First-principles data

Crystal, Symmetry, Method, Remark, Energy of formation [eV/atom]
ordered InP0.6Sb0.4, R3m, DFT (LDA), doubtful: it includes the strain energy of another functional's geometry, -0.12